Simulation summary

Q: What does LDA give for NbCoNi2Al4 (P4/mmm)?
A: The N(E) within ~0.2 eV of EF is 0.482 states/eV per atom, the near-EF spin polarization is -7.32 % and the largest on-site spin moment is 0.685 μB.

Task: estimate the PBEsol result for AlB6P7 (R3).
Answer: volume 12.6 Å³/atom

Q: What does HSE06 give for Ca5Mn5O13 (P4/m, no. 83) (remark: not the ground state; doubtful: it includes the strain energy of another functional's geometry)?
A: The ΔHf is -2.37 eV/atom.

Q: What does r2SCAN give for Pb7STe6 (C2/m, no. 12) (+0.5% equibiaxial strain in (001))?
A: The ΔE vs. the undeformed cell is 0.413 meV per atom and the mean in-plane normal stress in the tension-positive convention is 0.413 GPa.

Q: What does r2SCAN give for Ca4As2ClI (R-3m, no. 166) (ordered R-3m structure with 20% unlike-atom pairs)?
A: The CBM effective mass is 1.78 mₑ.

Task: estimate the rSCAN result for Pd2Si (P63/mmc, no. 194).
Answer: N(E) within ~0.2 eV of EF 0.415 states/eV per atom

Task: estimate the SevenNet-0 (machine-learned potential) result for Lu2ScO2 (I4/mmm, no. 139) (constrained to the Lu2BiO2 lattice) (remark: doubtful: a control may not isolate what it is meant to, or may not be quite as described).
Answer: bulk modulus B0 31 GPa

Q: What does r2SCAN give for Ti5Mo (P-3m1, no. 164) (constrained to the V5Mo lattice)?
A: The N(E) within ~0.2 eV of EF is 1.464 states/eV per atom, the elastic stiffness constant C11 is 199.0 GPa, the elastic stiffness constant C12 is 299.8 GPa, the elastic stiffness constant C13 is 221.5 GPa, the elastic stiffness constant C33 is 289.4 GPa and the elastic stiffness constant C44 is 24.34 GPa.

Q: What does LAK give for Mg2Pd5Ag3Au2 (Cm, no. 8)?
A: The N(E) within ~0.4 eV of EF is 0.318 states/eV per atom.

Task: estimate the MACE-MPA-0 (machine-learned potential) result for Pb3S2Br2 (C2/m, no. 12).
Answer: volume 35.0 Å³/atom

Q: What does HSE03 give for Ba4Zr3TiO12 (P4/mmm, no. 123) (pressurized to 4 GPa)?
A: The calculated smallest direct gap is 3.169 eV.

Q: What does HSE06 give for Ti2WB2 (P4/mbm, no. 127)?
A: The lowest q = 0 optical phonon frequency ν_opt (minus sign if imaginary) is 154.0 1/cm.